Formula	Symmetry	Theory	Result	measured
NaInSb$_{4}$	Pnma, No. 62	r2SCAN meta-GGA	density 5.18 g/cm³; energy above competing phases 12 meV/atom; cohesive energy 2.50 eV/atom	-
Na$_{6}$LiSc$_{14}$As$_{7}$S$_{14}$	R$\bar{3}$, No. 148	r2SCAN meta-GGA	density 3.38 g/cm³; energy above competing phases 42 meV/atom; cohesive energy 4.83 eV/atom	-
TiWSi$_{4}$	P4/mmm, No. 123	r2SCAN meta-GGA	density 6.97 g/cm³; cohesive energy 5.56 eV/atom; states at Fermi level 0.295 per eV per atom	-
Cu$_{5}$Si$_{3}$	Pbam, No. 55	r2SCAN meta-GGA	density 6.90 g/cm³; energy above competing phases 154 meV/atom; cohesive energy 4.09 eV/atom; states at Fermi level 0.26 per eV per atom	-
beta-indium monoselenide	-	r2SCAN+rVV10	density 5.44 g/cm³; energy above competing phases -41 meV/atom; cohesive energy 3.33 eV/atom	density = 5.55 g/cm³ (hexagonal)
Mo$_{2}$AlGe$_{3}$	C2, No. 5	r2SCAN meta-GGA	density 8.07 g/cm³; energy above competing phases 44 meV/atom; cohesive energy 4.58 eV/atom; states at Fermi level 0.52 per eV per atom	-
BaSr3Mn4O12	Im-3m	r2SCAN+U	density 6.02 g/cm³; energy above competing phases 71 meV/atom	-
Sn3RuS4	P63mc	r2SCAN meta-GGA	density 4.77 g/cm³; cohesive energy 3.98 eV/atom	-
HfGeO4	I41/amd	r2SCAN meta-GGA	density 7.52 g/cm³; energy above competing phases 24 meV/atom; cohesive energy 6.40 eV/atom	-
Ti$_{4}$VB$_{4}$C$_{3}$	P$\bar{3}$m1, No. 164	r2SCAN meta-GGA	density 4.87 g/cm³; energy above competing phases 31 meV/atom; cohesive energy 6.87 eV/atom; states at Fermi level 0.25 per eV per atom	-
Hf$_{18}$Rh$_{2}$Bi$_{7}$	P$\bar{6}$2m, No. 189	r2SCAN meta-GGA	density 13.52 g/cm³; energy above competing phases 25 meV/atom; cohesive energy 5.58 eV/atom; states at Fermi level 0.41 per eV per atom	-
Cs2HgCd4SnSe8	C2/c	r2SCAN+rVV10	density 5.40 g/cm³; energy above competing phases 1 meV/atom; cohesive energy 2.86 eV/atom	-
Ba2Sr4PbFe4O10Cl6	P4/mmm	r2SCAN+U	density 4.76 g/cm³; energy above competing phases 52 meV/atom	-
Mg$_{5}$HgS$_{6}$	C2/c, No. 15	r2SCAN meta-GGA	density 3.90 g/cm³; energy above competing phases 66 meV/atom; cohesive energy 3.59 eV/atom	-
Hf$_{3}$ZrO$_{8}$	Pnnn, No. 48	r2SCAN meta-GGA	density 9.37 g/cm³; energy above competing phases 43 meV/atom; cohesive energy 7.70 eV/atom	-
SiAs$_{2}$S$_{4}$	C2, No. 5	r2SCAN+rVV10	density 2.92 g/cm³; energy above competing phases 55 meV/atom; cohesive energy 3.68 eV/atom	-
MgHgSi$_{2}$As$_{4}$	I$\bar{4}$, No. 82	r2SCAN+rVV10	density 5.15 g/cm³; energy above competing phases 18 meV/atom; cohesive energy 3.28 eV/atom	-
MnCo$_{2}$Ga$_{3}$	P4/mmm, No. 123	r2SCAN meta-GGA	density 8.52 g/cm³; energy above competing phases 51 meV/atom; cohesive energy 3.71 eV/atom; states at Fermi level 0.44 per eV per atom	-
Pr$_{2}$Co$_{3}$Al$_{9}$	Cmcm, No. 63	r2SCAN meta-GGA	density 5.11 g/cm³; energy above competing phases 39 meV/atom; states at Fermi level 0.46 per eV per atom	-
Sn$_{3}$Ge	P$\bar{4}$m2, No. 115	r2SCAN meta-GGA	density 5.55 g/cm³; energy above competing phases 40 meV/atom; cohesive energy 3.38 eV/atom; states at Fermi level 0.04 per eV per atom	-
CdI	P63/mmc	r2SCAN+rVV10	density 5.38 g/cm³; energy above competing phases 53 meV/atom; cohesive energy 1.87 eV/atom	-
NbVO$_{5}$	P2$_{1}$/c, No. 14	r2SCAN+U+rVV10	density 3.36 g/cm³; energy above competing phases 16 meV/atom	-
AgScP$_{2}$Se$_{6}$	P$\bar{3}$1c, No. 163	r2SCAN+rVV10	density 4.71 g/cm³; energy above competing phases -55 meV/atom; cohesive energy 3.70 eV/atom	-
RbAlV$_{3}$O$_{8}$	Cm, No. 8	r2SCAN+U	density 4.57 g/cm³; energy above competing phases 37 meV/atom	-